formula & space group & case & theory & result \\
\hline
KYCoCl6 & P312 & - & BEEF-vdW & V/N 29.6 Å3/atom \\
tetragonal RuAl$_{2}$ & I4/mmm & -0.5% [001] uniaxial strain & r2SCAN & V/N 13.7 Å3/atom \\
LiBaOH & P4/nmm & - & MACE-MPA-0 (machine-learned potential) & second-order elastic constant C$_{44}$ 19.37 GPa; Poisson's ratio (Voigt–Reuss–Hill average) 0.282; longitudinal sound velocity v$_{l}$ (polycrystalline) 4.396 km s⁻¹; transverse acoustic velocity v$_{T}$ in polycrystalline form 2.423 km s⁻¹; Debye temperature from elastic constants 326.4 K \\
Zr3Ru2Cu & Cmmm & - & r2SCAN & E$_{form}$ -0.51 eV/atom \\